Calculated properties

compound	space group	measured	functional	enthalpy of formation [eV per atom]
antiperovskite Rb3AuO	Pm-3m	-	PW91	-0.74
PtIrNi2Si4	Pm	-	SevenNet-0 (machine-learned potential)	-0.62
In2GaAlSe6	R3	-	DFT (PBEsol)	-0.54
alpha-quartz SiO2	P3121	formation enthalpy -910.9 kJ/mol (low quartz (α-quartz), 298 K)	MACE-MPA-0 (machine-learned potential)	-2.97